trigonal GeBi2Sb2Te7 (space group P-3m1), neutral Te-on-Sb antisite (Te_{Sb}), 36-atom cell by LDA => calculated gap between filled and empty levels 0.000 eV